First-principles data

[r²SCAN+rVV10] TbHICl (No. 160): energy separation ΔE to the next valence band = 0.00 eV